First-principles data

PBEsol ΔSCF on HSE06 geometries run on SiO₂ on (11̄00) 4H-SiC, Si atom (bonded to 4 O at 1.58 to 1.81 Å; 3.9 Å from the defect's centre; 3.0 Å into the amorphous SiO2 from the interface) at an O vacancy (charge +1; spin moment 1 μB; 4.6 Å into the amorphous SiO2 from the interface) in a stack (remark: atoms' shifts narrowly missed their lab check; one small model of the interface; atoms move off their sites; the frozen core made Si's shifts 12% too large in test molecules; not converged with the cell's size) finished: initial-state contribution to the Si 2p core-level shift relative to the same atom without the defect = 0.94 eV